DFT results

formula, case, theory, remark, result
bare Ti(0001), "O atom (in C5H7O; bonded to C, and to 3 Ti of the surface) of reacted acetylacetone (enol) (split into C5H7O (on Ti), O (on Ti) and H (on Ti)), coverage 0.84 per nm²", r2SCAN on r2SCAN+rVV10 geometries, other products may be lower, "Bader charge of O (ground state) -1.18 e; Bader charge of O (with the core hole, counting its charge) -0.76 e; adsorbate's gain of Bader electrons with the core hole (which overstates the charge transfer) 0.67"
"hydroxylated monoclinic ZrO2(-111), with 4.5 bridging OH per nm²", "surface O atom (bonded to H, and to C of the adsorbate; 1.3 Å above the adsorbate-free surface's top heavy atom) beside reacted CF2 (split into CHFO (with OH from the slab, on Zr) and F (on Zr)), coverage 0.75 per nm²", r2SCAN on r2SCAN+rVV10 geometries, "other products may be lower; less sure, as electrons probably drifted into a level that the hole pulls down", "Bader charge of O (with the core hole, counting its charge) -0.80 e"
"hydroxylated α-Al2O3(0001), with 15.3 bridging OH per nm²", "surface O atom (bonded to H and 2 Al, and to Zr of the adsorbate; donating 2 H bonds to O; level with the adsorbate-free surface's top heavy atom; one of 3 alike) beside intact adsorbed Zr(OMe)4, coverage 0.73 per nm²", r2SCAN on r2SCAN+rVV10 geometries, -, "Bader charge of O (ground state) -1.51 e; Bader charge of O (with the core hole, counting its charge) -0.94 e; range of the initial-state O 1s shifts over the like atoms (highest less lowest) 0.26 eV"
W(001)/Hf0.5Zr0.5O2 (orthorhombic)/W(001) + 6.0 O/nm², O atom (bonded to 1 Hf at 2.05 Å and 2 W at 2.07 to 2.14 Å; 0.1 Å from the defect's centre; 1.4 Å outside the electrode's outer plane that the polarization points away from) at an O vacancy (1.4 Å outside the electrode's outer plane that the polarization points away from) in a stack, r²SCAN, "one small model of the interface; the stack has a lower, rebuilt form; atoms move off their sites; the defect has rebonded away from its first site", Bader charge of O (ground state) -1.29 e
"TaN(100) (cubic, clean, distorted)", "O atom (bonded to C, and to Ta of the surface) of intact adsorbed CF3COOH, adsorption density 0.65 nm⁻²", r2SCAN on r2SCAN+rVV10 geometries, "the thin slab distorts; the surface is metastable, as it has a lower form", "Bader charge of O (ground state) -1.16 e; Bader charge of O (with the core hole, counting its charge) -0.72 e; adsorbate's gain of Bader electrons with the core hole (which overstates the charge transfer) 0.49"
Ru(0001) surface with a monolayer of hydrogen adsorbed at fcc hollow sites, "O atom (in a molecule with no bond to the surface; bonded to C and Hf; O-C 1.39 Å, O-Hf 1.90 Å) of intact adsorbed Hf(OMe)4, adsorption density 0.99 nm⁻²", r2SCAN on r2SCAN+rVV10 geometries, -, Bader charge of O (ground state) -1.23 e
hydroxylated anatase TiO2 (001) facet with 4.7 singly coordinated OH groups per nm², "surface O atom (bonded to H and Ti, and to Al of the adsorbate; donating an H bond to O; level with the adsorbate-free surface's top heavy atom) beside the adsorbed product of the step O-H* + AlCl3 → O-AlCl2* + HCl, adsorption density 0.78 nm⁻²", r2SCAN on r2SCAN+rVV10 geometries, the real surface's full reconstruction is left out; the product may have lower forms, "Bader charge of O (ground state) -1.42 e; Bader charge of O (with the core hole, counting its charge) -0.89 e"
amorphous InGaZnO4 with 6.9 OH per nm², "surface O atom (bonded to Zn and Ga, and to Hf of the adsorbate; 0.5 Å below the adsorbate-free surface's top heavy atom) beside reacted Hf(NEtMe)4 (turned into C12H33HfN4 (with H from the slab, on Ga and O)), coverage 0.43 per nm²", r2SCAN on r2SCAN+rVV10 geometries, "one small patch, and a learned potential made the glass; the surface is metastable, as it has a lower form; other products may be lower", "Bader charge of O (ground state) -1.30 e; Bader charge of O (with the core hole, counting its charge) -0.80 e"